| Crystal | Case | Method | Remark | Result |
|---|---|---|---|---|
| monoclinic HfO2(010) between TiN(001) electrodes with 3.7 more O per nm² | Ti atom (bonded to 6 N at 1.84 to 2.40 Å; bonded to the added N; 0.3 Å outside the electrode's outer plane) at N on O's site (2.1 Å into the monoclinic HfO2(010) from the electrode's outer plane) in a stack | r²SCAN | one small model of the interface | q_Bader(Ti) in the ground state 2.01 e |
| hydroxylated monoclinic HfO2(-111), with 2.3 terminal OH and 2.3 bridging OH per nm² | Ti atom (in C6H14O2Ti; bonded to 2 O, and to 3 O of the surface) of the adsorbed product of the step O-H* + O-Ti(OiPr)3* → (O)2Ti(OiPr)2* + iPrOH (earlier: Ti(OiPr)4 binds at O-H and loses OiPr as iPrOH), coverage 0.76 per nm² | r2SCAN on r2SCAN+rVV10 geometries | the product may have lower forms | ground-state q_Bader(Ti) 2.21 e; Ti Bader charge (core-hole state, incl. hole charge) 2.00 e; increase in the adsorbate's Bader electron population with the core hole (an overestimate of the charge transfer) 0.71 |
| clean (100)-oriented TiN surface | surface Ti atom (bonded to 5 N, and to C of the adsorbate; 0.1 Å above the adsorbate-free surface's top heavy atom) beside the adsorbed product of the step AlMe2(OiPr) → AlMe(OiPr)* + Me*, adsorbate coverage of 0.86 per nm² | r2SCAN on r2SCAN+rVV10 geometries | the program warned about the relaxation's electronic state; the product may have lower forms | ground-state q_Bader(Ti) 1.91 e; Ti Bader charge (core-hole state, incl. hole charge) 1.52 e |
| single interstitial Ti atom in a-Si₄O₅N₂ | charge state +1, averaged over cells | r²SCAN | a learned potential made the glass; an electronic state is unsure; a saddle is unconfirmed | Bader net charge qB of Ti at the top of the migration barrier 1.39 e; M_tot at the migration TS 3 μ_B; nearest-neighbor distance of Ti at the transition state of migration 2.07 angstrom; host strain energy at the saddle point of the hop 2.91 eV |
| bare (111) surface of cubic bixbyite In₂O₃ | Ti atom (in Cl3Ti; bonded to 3 Cl, and to 3 O of the surface) of reacted TiCl4 (split into Cl3Ti (on In and O) and Cl (on In)), adsorbate coverage of 0.56 per nm² | r2SCAN on r2SCAN+rVV10 geometries | other products may be lower; less sure, as electrons probably drifted into a level that the hole pulls down | Ti Bader charge (core-hole state, incl. hole charge) 1.86 e; increase in the adsorbate's Bader electron population with the core hole (an overestimate of the charge transfer) 0.67 |
| gallium nitride | Tiᵢ, charge +4, atom: Ti with 6 N at 1.82 to 2.68 Å and 6 Ga at 2.52 to 2.72 Å, part of the defect | r²SCAN | - | Ti Bader charge q (ground state) 1.88 e |